First-principles data

r²SCAN gives an O atom (bonded to 1 In, 2 Ga and 1 Zn; 2.37 Å from the defect) at interstitial H (charge -1; as a hydroxyl; nearest metals Ga at 2.3 Å, Ga at 2.5 Å, Ga at 2.5 Å, Ga at 2.6 Å and Ga at 2.7 Å) in In-Ga-Zn oxide (amorphous, 1:4:1 metal atomic ratio) (remark: not checked against measurements; a learned potential made the glass; it may ionize in a larger cell; metals trap two of the electrons, and in HSE06 such forms are almost never as stable as charge +1; without the cell's charged background, about 0.2 eV higher per unit of positive charge; with the core hole its sign may differ) an O 1s BE shift (initial state only) vs. mean O BE of the defect-free film of -0.03 eV and a change in the atom's initial-state O 1s binding energy on introducing the defect of 0.00 eV.

r²SCAN predicts that an O atom (bonded to 3 In; 1.95 Å from the defect) at interstitial H (charge +1; as a hydroxyl; nearest metals In at 2.7 Å, In at 2.8 Å, Zn at 2.8 Å, In at 2.9 Å and In at 3.1 Å) in In-Zn-O in the amorphous phase (In:Zn at. ratio 2:1) (remark: not checked against measurements; a learned potential made the glass; without the cell's charged background, about 0.2 eV higher per unit of positive charge; with the core hole its sign may differ) has an O 1s BE shift (initial state only) vs. mean O BE of the defect-free film of 0.04 eV and a change in the atom's initial-state O 1s binding energy on introducing the defect of 0.18 eV.